Calculated properties

Pd5Fe4 (I4/mmm); DFT-r2SCAN; volume 14 Å³/atom
Cd2Hg3Se5 (R3m); DFT-r2SCAN; calculated band gap 0.0 eV
CuAcTeO6 (P312), applied [11-20]–[0001] shear of +2.4%; MACE-MPA-0 (machine-learned potential) (remark: without LO-TO splitting); highest zone-center phonon 647 cm-1
SnSc4N2Se (P-6m2); DFT-r2SCAN; resistivity at 300 K 28 μΩ cm
Zr4HfS3Se7 (P3m1); optB88-vdW; volume 25 Å³/atom
LuIr (P63/mmc); r²SCAN+D3(BJ)+SOC; density of states within about 0.2 eV of the Fermi level 0.723 states/eV per atom; mean Fermi velocity 4.178 10⁵ m/s
TlRbGeCl5Br (Imm2); DFT-HSE06; calculated band gap 2.8 eV
wurtzite gallium mononitride (P6_3mc), uniaxial strain ∥ [11-20]: -1.2%; DFT-HSE06; calculated smallest direct gap 3.225 eV; energy relative to the unstrained cell 1.554 meV/atom; uniaxial stress, positive in tension -3.807 GPa [experimental value: unstrained GaN (wurtzite, P63mc): band gap 3.3 eV]
MoNiO3 (R-3), (0001) plane strained biaxially by +2%, remaining dimensions unchanged; DFT-r2SCAN; magnetic moment 0.2 μB/atom
AlGaB2P4 (Amm2); DFT-PBEsol (remark: doubtful); electron effective mass 0.48 m_e
HgZnCd4Se6 (P1); DFT-HSE06; mean distance from Zn to its 4 nearest neighbours 2.494 Å
Cd2Li2Rb2Se3S (C2); DFT-r2SCAN; volume 26 Å³/atom
AlB2-type CrB2 (P6/mmm), +2.25% biaxial strain in the (11-20) plane, other dimensions held; SOGGA; magnetic moment 0.2 μB/atom
312 MAX phase Ti3C2Ge; DFT-PBEsol; calculated band gap 0.0 eV [experimental value: band gap 0 eV (MAX phase, a metal, no gap)]
Pt3S2 (R32); DFT-r2SCAN; lowest optical phonon at the zone centre (negative if imaginary) 97.55 cm⁻¹
Ga2NP (P-4m2); DFT-HSE06; calculated smallest direct gap 1.382 eV
BiAuS2 (R-3m); DFT-HSE06; calculated smallest direct gap 2.307 eV
Pd2TlRbCs2S4 (Cm), applied [001]–[010] shear of +3.38%; DFT-PBEsol (remark: without LO-TO splitting); highest zone-center phonon 325 cm-1
AuAg3Se2 (R32); PET-OMat-S (machine-learned potential) (remark: without LO-TO splitting); highest zone-center phonon 228 cm-1
PbLi2I4 (C2/m); DFT-r2SCAN; static dielectric constant 10
Hg4STe3 (R3m); DFT-r2SCAN; formation energy -0.2 eV/atom
Zr3C2N (I4/mmm); SevenNet-l3i5 (machine-learned potential) (remark: without LO-TO splitting); highest zone-center phonon 571 cm-1
Ti2ZrGeO8 (Pmmm); SOGGA11-X (remark: doubtful: it includes the strain energy of another functional's geometry); energy of mixing from Zr3GeO8 and Ti3GeO8 in the Pmmm structure 43.50 meV/atom
GaAl2In3Sb6 (P31m), ε_biax = -0.75% in the (0001) plane; DFT-PBEsol (remark: doubtful: the gap is so narrow that the bands may be crossed or inverted); calculated smallest direct gap 0.125 eV
Zn3MgSe3Te (Amm2); DFT-r2SCAN; lattice constant a 4.137 Å; lattice constant b 8.283 Å; lattice constant c 11.71 Å; density 4.843 g/cm³; mean distance to the nearest neighbour 2.487 Å; shortest distance from Mg to its first shell of neighbours 2.568 Å
Ti4HfRu (P4/mmm); TM; density of states within about 0.2 eV of the Fermi level 1.194 states/eV per atom
cubic perovskite strontium ferrate(IV), uniaxial strain ∥ [001]: +1.5%; LDA+U; volume 11 Å³/atom
InAl4P2As3 (R3m); DFT (LDA) (remark: doubtful: it includes the strain energy of another functional's geometry); formation energy -0.4 eV/atom
GaNiMgSr (R3m); HSE12; calculated band gap 0.0 eV
TlInBr2Cl (P1); DFT-PBEsol; density 5.058 g/cm³; mean distance to the nearest neighbour 2.781 Å; lattice constant a 7.587 Å; lattice constant b 7.650 Å; lattice constant c 7.864 Å; mean distance from Cl to its nearest neighbour 2.551 Å
alpha-silver gallate, uniaxial strain ∥ [0001]: -1%; DFT-PBEsol; lowest optical phonon at the zone centre (negative if imaginary) 83.81 cm⁻¹; mean lattice thermal conductivity at 300 K 24.91 W/(m K); lattice thermal conductivity across the c axis at 300 K 20.75 W/(m K); lattice thermal conductivity along the c axis at 300 K 33.21 W/(m K); mean lattice thermal conductivity at 300 K with a single isotope of each element 25.26 W/(m K)
indium gallium zinc oxide (R3m), uniaxial strain ∥ [1-100]: +1.5%; DD-r²SCANH+SOC; calculated smallest direct gap 3.970 eV [experimental value: unstrained InGaZnO4 (R-3m): band gap 3.5 eV (single crystal)]